Simulation summary

Calculations on Ba4SbPO (I4mm) with GW (G₀W₀@r²SCAN) yield a theoretical band gap E_g of 1.53 eV.
With DFT-HSE06, we obtain for ErZn3P3 (P63/mmc) (remark: 4f levels left out) a theoretical band gap E_g of 0.83 eV.
Calculations on Li2TbSbS4 (P2/m) with DFT-HSE06 (remark: 4f levels left out) yield a theoretical band gap E_g of 1.99 eV.
Calculations on Ta3MoSeS7 (R3m) with DFT-HSE06 yield a theoretical band gap E_g of 0.00 eV.
With DFT-r2SCAN, we obtain for Ti5TaSb2 (P-4m2) a theoretical band gap E_g of 0.00 eV.
With GW (G₀W₀@r²SCAN), we obtain for CoPtF6 (R-3) a theoretical band gap E_g of 3.09 eV.
Calculations on C18H28CuF2N4O6 (P-1) with DFT-HSE06 yield a theoretical band gap E_g of 3.98 eV.
Calculations on Ba5Ga6O14 (Cmc2_1) with DFT-HSE06 yield a theoretical band gap E_g of 4.57 eV.
Calculations on Y4ZrIr5 (P4/mmm) with DFT-r2SCAN yield a theoretical band gap E_g of 0.00 eV.
Calculations on Hg4I (C2/m) with r²SCAN+rVV10 yield a theoretical band gap E_g of 0.00 eV.
Calculations on RbNaHfCl6 (P-31c) with DFT-HSE06 yield a theoretical band gap E_g of 5.82 eV.
With r²SCAN+U, we obtain for Sr3CuFe2O9 (P-3m1) a theoretical band gap E_g of 0.00 eV.
With DFT-HSE06, we obtain for C8H6N4 (P-1) a theoretical band gap E_g of 4.21 eV.
Calculations on CeClF3 (C2/m) with DFT-HSE06 yield a theoretical band gap E_g of 2.44 eV.
With DFT-HSE06, we obtain for BaPb2GeCl8 (P2/m) a theoretical band gap E_g of 4.25 eV.
Calculations on La4BiNS2 (Cmcm) with DFT-HSE06 yield a theoretical band gap E_g of 0.00 eV.